Computed values

We ran RPBE on r2SCAN geometries on W_Nb substitutional defect in amorphous NbN (mean over sites) (remark: not checked against measurements; a learned potential made the glass) and found that its substitution energy (against bulk W and bulk Nb) is 1.65 eV.

When the gas-phase dissociative electron attachment e⁻ + AlMe2(nBu) → AlMe(nBu) + CH3⁻ is calculated with B2GP-PLYP-D3(BJ)//ωB97X-D3(BJ) (remark: not checked against measurements), the thermochemical threshold energy at 0 K is 3.52 eV.

We ran ωB97X-D3(BJ) on gaseous AlH(NCO)⁻ (singlet, anion of: hydrido(isocyanato)aluminium) and found that its zero-point energy is 0.482 eV, its lowest harmonic wavenumber is 77 cm-1 and its highest harmonic wavenumber is 2320 cm-1.

When CH3CH* → CH2CH* + H* on the Si-terminated (10-11) surface of hexagonal MoSi2 is calculated with RPBE//rev-vdW-DF2 (remark: not checked against measurements), the reaction energy (each species adsorbed separately) is 0.41 eV.

We ran transition-state theory on ωB97M-V//r2SCAN+rVV10 on the reaction nPrCOOH → C4H7O2* + H* (nPrCOOH = butanoic acid) on amorphous Al2O3 with 7.2 OH per nm² (1.11 nm² cell, gas at 10 Pa) (remark: r2SCAN+rVV10 missed its lab check on sticking probabilities; one patch of a glass that a learned potential made; other bonds change too; the product can fall back, so it assumes a further step that takes 1 s; the slab has a lower form) and found that its log10 of the net rate per site in s⁻¹, ignoring competing reactions (150 °C) is 1.6, its log10 of the net rate per site in s⁻¹, ignoring competing reactions (250 °C) is 0.6, its log10 of the net rate per site in s⁻¹, ignoring competing reactions (350 °C) is -1.8 and its log10 of the net rate per site in s⁻¹, ignoring competing reactions (450 °C) is -3.6.

We ran B2GP-PLYP-D3(BJ)//ωB97X-D3(BJ) on H atom elimination from AlH(PH3) upon gas-phase electron capture to leave the Al(PH3)⁻ anion (remark: not checked against measurements) and found that its thermochemical threshold energy at 0 K is 2.55 eV.

When Li and Al co-doped wurtzite ZnO (25% and 25% of cation sites, respectively) (stress-free, one quasi-random Zn24Li12Al12O48 cell) is calculated with HSE06 (remark: the same calculation in r2SCAN+rVV10 missed its lab check), the optical permittivity perpendicular to c is 3.19 and the optical permittivity along c is 3.24.

We ran r2SCAN+rVV10//rev-vdW-DF2 on the reaction HfCl* → Hf* + Cl* on Si-terminated HfSi(210) (axes b < c < a) (remark: the same calculation in rev-vdW-DF2 missed its lab check) and found that its activation barrier from the adsorbed reactant is 1.30 eV.